Simulation summary

Q: What does r2SCAN+rVV10 give for the band of the antisymmetric Mo-F stretch of F bonded to Mo (the lower in wavenumber of 2 such; one mode per cell) at the reacting site after the step MoF6 → MoF5* + F* on bare Ir(111) (1.0 nm² cell) (remark: such values missed their lab check in r2SCAN+rVV10; the product may have lower forms)?
A: The band position (harmonic approximation) is 643 cm-1.

Q: What does r2SCAN+rVV10 give for a gain peak (mostly the wag of CH2 bonded to two C) in the infrared difference spectrum (after less before, reacting groups only, field normal to the surface, 20 cm-1 line width) of the step N-H* + Ru(EtCp)(dmpd) → N-Ru(EtCp)* + Hdmpd (dmpd = 2,4-dimethylpentadienyl) on β-Si3N4(0001) with 6.0 NH2 and 6.0 NH per nm² (1.5 nm² cell) (remark: such values missed their lab check in r2SCAN+rVV10; the product may have lower forms)?
A: The band position (harmonic approximation) is 1333 cm-1.

Task: estimate the rev-vdW-DF2 result for the band of the bend of OH bonded to Si (the higher in wavenumber of 2 such; one mode per cell) at the reacting site after the step B-O-H* + HfCl4 → B-O-HfCl3* + HCl (earlier: BCl3 binds at O-H and loses Cl as HCl, then H2O replaces the grafted group's Cl with OH, releasing HCl (twice)) on α-cristobalite SiO2(101) with a single-silanol density of 4.9 nm⁻² (A_cell = 1.6 nm²) (remark: such values missed their lab check in r2SCAN+rVV10; the product may have lower forms).
Answer: band position (harmonic approximation) 1051 cm-1

Task: estimate the rev-vdW-DF2 result for the band of the symmetric stretch of H bonded to two B (the higher in wavenumber of 2 such; one mode per cell) at the reacting site after the step Si-H* + B2H6 → Si-B2H5* + H2 on Si(100)-(2×1), with one H on each dimer atom (1.2 nm² cell) (remark: the product may have lower forms).
Answer: band position (harmonic approximation) 2104 cm-1

Q: What does HSE06 at r2SCAN's lattice give for a nearest-neighbor C_O–Ta_Hf pair in o-HfO2 (Pca21, orthorhombic) (charge +3, at a 3-fold site of O, C1 symmetry, local vibrational mode: the only one) (remark: its lab check passed, but had no case like this)?
A: The harmonic wavenumber ν̃ is 1001 cm-1.

Task: estimate the PBEsol at r2SCAN's lattice result for a nearest-neighbor P_Ge–V_Ge pair in alpha-quartz GeO2 (P3121, trigonal) (charge -1, C1 symmetry, local vibrational mode: the 2nd highest of 6 found about its light atoms, mainly a stretch of O-P) (remark: its lab check passed, but had no case like this; further local modes may be missing; may lie within the host's longitudinal optical band).
Answer: harmonic wavenumber ν̃ 970 cm-1

Q: What does r2SCAN meta-GGA give for a nearest-neighbor O_P–V_Ga pair in GaP (charge -2, C3v symmetry, local vibrational mode: the 2nd highest of 2, in a phonon gap) (remark: its lab check passed, but had no case like this; the cell may be too small)?
A: The harmonic wavenumber ν̃ is 278 cm-1, the harmonic wavenumber for a supercell of 64 lattice sites with single-k-point sampling is 274 cm-1 and the harmonic frequency ω with the defect oxygen atom labeled as ¹⁸O instead of ¹⁶O is 269 cm-1.

Q: What does rev-vdW-DF2 give for the band of the O-H stretch of hydrogen-bonded OH bonded to three Al (3 modes per cell) at the reacting site before the step O-H* + SiMe3(NMe2) → O-SiMe3* + HNMe2 on surface-hydroxylated α-Al2O3(1-102) with both non-bridging (4.1 nm⁻²) and bridging (4.1 nm⁻²) OH (A_cell = 1.2 nm²) (remark: such values missed their lab check in r2SCAN+rVV10)?
A: The harmonic vibrational frequency (intensity-weighted average) is 2674 cm-1.

Task: estimate the RPBE at r2SCAN's lattice result for a nearest-neighbor Si_Y–V_O pair in C-type Y2O3 (charge +1, C1 symmetry, local vibrational mode: the 3rd highest of 3, mainly a stretch of O-Si) (remark: its lab check passed, but had no case like this; may lie within the host's longitudinal optical band).
Answer: harmonic wavenumber ν̃ 636 cm-1

Q: What does r2SCAN+rVV10 give for the band of the C-H stretch of CH3 bonded to N (the highest in wavenumber of 7 such; 2 modes per cell) at the reacting site after the step Ta(NMe2)5 → Ta(NMe2)4* + NMe2* on pristine Ru(0001) (A_cell = 1.0 nm²) (remark: such values missed their lab check in r2SCAN+rVV10; the product may have lower forms)?
A: The harmonic vibrational frequency (intensity-weighted average) is 3176 cm-1, the 0→1 transition wavenumber (Morse oscillator estimate) is 3044 cm-1 and the harmonic frequency with H replaced by D is 2340 cm-1.

Task: estimate the PBEsol at r2SCAN's lattice result for a nearest-neighbor Ge_Al–Si_Al pair in AlN (charge -2, Cs symmetry, local vibrational mode: the only one, mainly a stretch of N-Si).
Answer: harmonic wavenumber for a supercell of 72 lattice sites with single-k-point sampling 1016 cm-1

Task: estimate the DFT (PBEsol) result for the band of the symmetric Mo-O stretch of O bonded to In and Mo (one mode per cell) at the reacting site after the step O-H* + MoO2Cl2 → O-MoO2Cl* + HCl on hydroxylated bixbyite In2O3(111), with 3.4 bridging OH per nm² (1.8 nm² cell) (remark: such values missed their lab check in r2SCAN+rVV10; noisy force constants; the product may have lower forms).
Answer: band position (harmonic approximation) 948 cm-1

Q: What does DFT (PBEsol) give for the band of the Al-Cl stretch of Cl bonded to Al (one mode per cell) at the reacting site after the step MoCl5 → MoCl4* + Cl* on bare Al(111) (1.1 nm² cell) (remark: such values missed their lab check in r2SCAN+rVV10; the product may have lower forms)?
A: The band position (harmonic approximation) is 425 cm-1.

Q: What does r2SCAN+rVV10 give for the band of the Ga-O stretch of OH bonded to Ga (the lower in wavenumber of 2 such; one mode per cell) at the reacting site before the step O-H* + SiMe3(NMe2) → O-SiMe3* + HNMe2 on InGaZnO4 (amorphous, surface OH: 6.9 nm⁻²) (A_cell = 1.2 nm²) (remark: such values missed their lab check in r2SCAN+rVV10; one small patch, and a learned potential made the glass)?
A: The band position (harmonic approximation) is 627 cm-1.

Q: What does r2SCAN+rVV10 give for the band of the rock of CH3 bonded to Si (mixed with the antisymmetric Si-C stretch of CH3 bonded to Si; the lower in wavenumber of 2 such; 2 modes per cell) at the reacting site after the step O-H* + SiMe3(NMe2) → O-SiMe3* + HNMe2 on hydroxylated hexagonal La2O3(0001), with 10.0 OH per nm² (1.2 nm² cell) (remark: such values missed their lab check in r2SCAN+rVV10; one of several forms of this termination; the product may have lower forms)?
A: The harmonic vibrational frequency (intensity-weighted average) is 744 cm-1 and the harmonic frequency with H replaced by D is 606 cm-1.

Q: What does HSE06 at r2SCAN's lattice give for interstitial H next to interstitial H in zinc-blende ZnS (F-43m) (charge 0, D2d symmetry, local vibrational mode: the 3rd highest of 4, mainly a rattling of the whole H2 molecule)?
A: The harmonic wavenumber for a supercell of 64 lattice sites with single-k-point sampling is 654 cm-1.

Task: estimate the DFT (PBEsol) result for the band of the antisymmetric C-H stretch of CH3 bonded to C (6 modes per cell) at the reacting site after the step Si-H* + Hf(NEtMe)4 → Si-Hf(NEtMe)3* + HNEtMe on H-passivated Si0.5Ge0.5(100)-2×1 surface with one H atom per dimer atom (A_cell = 1.2 nm²) (remark: one random arrangement of the alloy; the product may have lower forms).
Answer: harmonic vibrational frequency (intensity-weighted average) 3031 cm-1

Task: estimate the DFT (PBEsol) result for the band of the O-H stretch of hydrogen-bonded OH bonded to Si (the 2nd highest in wavenumber of 3 such; one mode per cell) at the reacting site after the step O-H* + HfCl4 → O-HfCl3* + HCl on (0001) face of 4H-SiC with each surface silicon capped by a single OH group (A_cell = 1.0 nm²) (remark: an idealized termination; the product may have lower forms).
Answer: band position (harmonic approximation) 3301 cm-1

Q: What does rev-vdW-DF2 give for the band of the skeletal bend at N bonded to two C and two Mo (mixed with the antisymmetric Mo-N stretch of N bonded to two C and two Mo; the lower in wavenumber of 2 such; one mode per cell) at the reacting site after the step SiMe3(NMe2) → SiMe3* + NMe2* on pristine Mo(110) (A_cell = 1.1 nm²) (remark: such values missed their lab check in r2SCAN+rVV10; the product may have lower forms)?
A: The band position (harmonic approximation) is 377 cm-1.

Q: What does DFT (PBEsol) give for the band of the bend of CH bonded to two C and two W (mixed with the bend of CH bonded to two C and W; C-C stretch of CH bonded to two C and W; the 3rd highest in wavenumber of 5 such; 2 modes per cell) at the reacting site after the step RuCp2 → Ru(C5H5)* + C5H5* on pristine W(110) (A_cell = 1.1 nm²) (remark: such values missed their lab check in r2SCAN+rVV10; the product may have lower forms)?
A: The harmonic vibrational frequency (intensity-weighted average) is 878 cm-1.

Task: estimate the r2SCAN meta-GGA result for a nearest-neighbor C_S–V_S pair in 2H-WS2 (2H polytype, at the measured lattice, charge -1, Cs but nearly C3v symmetry, local vibrational mode: the 3rd highest of 3).
Answer: harmonic wavenumber ν̃ 552 cm-1 and harmonic frequency with ¹³C substituted for ¹²C at the defect C atom 533 cm-1

Task: estimate the PBEsol at r2SCAN's lattice result for a nearest-neighbor Cl_Te–V_Zn pair in ZnTe (charge -1, C3v symmetry, local vibrational mode: the only one, mostly of atoms other than the defect's Cl, in a phonon gap) (remark: its lab check passed, but had no case like this).
Answer: harmonic wavenumber for a supercell of 64 lattice sites with single-k-point sampling 145 cm-1

Task: estimate the PBEsol at r2SCAN's lattice result for a nearest-neighbor B_Ga–V_N pair in GaN (charge +1, C3v symmetry, local vibrational mode: the highest of 5, 2-fold degenerate).
Answer: harmonic wavenumber ν̃ 934 cm-1

Task: estimate the rev-vdW-DF2 result for the band of the antisymmetric Hf-N stretch of N bonded to two C and Hf (mixed with the rock of CH3 bonded to N; symmetric N-C stretch of CH3 bonded to N; one mode per cell) at the reacting site after the step O-H* + Hf(NMe2)4 → O-Hf(NMe2)3* + HNMe2 on Ge(100)-(2×1) with 0.5 ML OH and 0.5 ML H (one of each on every dimer, OH all on one side of the row) (A_cell = 1.3 nm²) (remark: the product may have lower forms).
Answer: band position (harmonic approximation) 529 cm-1